DFT results

compound & symmetry & system & method & remark & result \\
\hline
AlW2N & P63/mmc, No. 194 & - & PET-OMAD-S (machine-learned potential) & - & elastic tensor component C44 94.89 GPa; VRH Poisson's ratio 0.330; polycrystalline P-wave velocity 5.283 km/s; transverse elastic wave velocity in the polycrystal 2.660 km/s; Debye temperature (elastic) 381.3 K \\
TiRu & Pm-3m, No. 221 & at the lattice parameters of RuAl & r2SCAN & - & elastic tensor component C44 119.7 GPa; ħω_p (directional average) 5.444 eV; orientationally averaged ρλ figure of merit 13.47 10⁻¹⁶ Ω m²; VRH Poisson's ratio 0.301; polycrystalline P-wave velocity 7.453 km/s; transverse elastic wave velocity in the polycrystal 3.975 km/s \\
TiMo2 & I4/mmm & - & PET-OMat-S (machine-learned potential) & - & elastic tensor component C44 46.17 GPa; VRH Poisson's ratio 0.357; polycrystalline P-wave velocity 5.665 km/s; transverse elastic wave velocity in the polycrystal 2.670 km/s; Debye temperature (elastic) 356.2 K \\
Al2InAs2Sb & I-4m2, No. 119 & - & PET-OMAD-S+D3(BJ) (machine-learned potential) & - & elastic tensor component C44 38.70 GPa; VRH Poisson's ratio 0.297; calculated Vickers hardness (empirical relation) 4.345 GPa; polycrystalline P-wave velocity 4.599 km/s; transverse elastic wave velocity in the polycrystal 2.469 km/s; Debye temperature (elastic) 277.7 K \\
rock-salt rubidium hydride & Fm-3m, No. 225 & - & PBEsol & - & elastic tensor component C44 7.66 GPa; VRH Poisson's ratio 0.206; polycrystalline P-wave velocity 2.993 km/s; transverse elastic wave velocity in the polycrystal 1.821 km/s; Debye temperature (elastic) 202.1 K \\
AlCuTi2 & P3m1, No. 156 & - & EAM (force field) & - & elastic tensor component C44 25.29 GPa; VRH Poisson's ratio 0.348; polycrystalline P-wave velocity 5.194 km/s; transverse elastic wave velocity in the polycrystal 2.506 km/s; Debye temperature (elastic) 330.6 K \\
NaNGeO & R3m, No. 160 & - & MACE-MPA-0 (machine-learned potential) & doubtful: the cell is unstable against strain in DFT & elastic tensor component C44 3.07 GPa; VRH Poisson's ratio 0.324 \\
hexagonal trisodium antimonide & - & - & PET-OMAD-S (machine-learned potential) & - & elastic tensor component C44 8.94 GPa; VRH Poisson's ratio 0.231; polycrystalline P-wave velocity 3.652 km/s; transverse elastic wave velocity in the polycrystal 2.160 km/s; Debye temperature (elastic) 232.1 K \\